When Sn2TeSe (P21/c) is calculated with r2SCAN+rVV10, the density is 6.14 g/cm³, the energy above competing phases is 22 meV/atom and the cohesive energy is 3.39 eV/atom.

When the titanium tungsten arsenide TiWAs₂ (P-6m2, No. 187) is calculated with PBEsol, the shear modulus is 105 GPa and the Young's modulus is 262 GPa.

When WNbONI₄ (P1, No. 1) is calculated with r2SCAN+D4, the net moment is 0.0 μB per atom.

We ran r2SCAN+rVV10 on a (11-21)-oriented surface of barium nitride Ba₃N (P6₃/mcm, No. 193) and found that its surface energy is 0.4 J/m².

When indium(III) selenide (C2, No. 5) (temperature: 600, bands: hse06, carriers: electrons, doping: 19) is calculated with strained cells' stresses (r2SCAN+rVV10), the longitudinal modulus, as AMSET was given it is 54 GPa.

When LiCa₂Mg₃ intermetallic (R-3m, No. 166) is calculated with r2SCAN, the volume is 28 Å³ per atom.

We ran r2SCAN, from the optical spectrum on the copper nickel gallium sulfide Cu₅NiGa₂S₈ (P-42m, No. 111) and found that its plasma energy of the free electrons is 2.16 eV.

We ran AMSET (on r2SCAN's bands) on BaCd4Se2S3 (P-4m2) (wavelength: 355, thickness: 2000, diameter: 80, bias: 5, gap: HSE06, bands: semilocal) and found that its mobility of electrons in the photodiode is 120.9 cm²/(V s) and its mobility of holes in the photodiode is 3.9 cm²/(V s).

We ran r2SCAN on RuCu₇ intermetallic (Fm-3m, No. 225) and found that its density is 9.58 g/cm³, its cohesive energy is 4.05 eV/atom and its states at Fermi level is 0.619 per eV per atom.

When a (1 0 1)-oriented surface of orthorhombic strontium hafnate (Pnma, No. 62) is calculated with r2SCAN, the surface energy is 1.3 J/m².

We ran Boltzmann equation in the hybrid HSE06 on Pt₂FeSbO₈ (P2, No. 3) and found that its share of the lattice thermal conductivity that is tunnelling between modes at 300 K by the Boltzmann equation in HSE06 is 0.44 % and its mean width of the phonons, as a share of their frequency, at 300 K by the Boltzmann equation in HSE06 is 0.57 %.

When BiSnSe3 (P21/m) is calculated with r2SCAN+rVV10, the bulk modulus is 36 GPa.

We ran r2SCAN on the (311) surface of LiSr6Mg23 (Fm-3m) and found that its surface energy is 0.7 J/m².

When Dy₂RhCu intermetallic (Fm-3m, No. 225) is calculated with r2SCAN, the resistivity at 300 K of a square wire 8 nm wide in r2SCAN is 25.6 μΩ cm.

We ran r2SCAN on a (0 1 2)-oriented surface of magnesium silicide MgSi (P2₁/m, No. 11) and found that its work function is 4.2 eV.

We ran r2SCAN on Cd₆MgCaBaP₆ (P312, No. 149) and found that its electrons' distance to the next band at their edge is 0.87 eV, its holes' least distance to the next band, among the states near their edge is 0.00 eV, its hole mass in the lightest direction is 0.37 mₑ, its hole mass in the heaviest direction is 0.80 mₑ, its distance from the holes' edge to the other spin's is 0.00 eV and its holes' distance to the next band at their edge is 0.00 eV.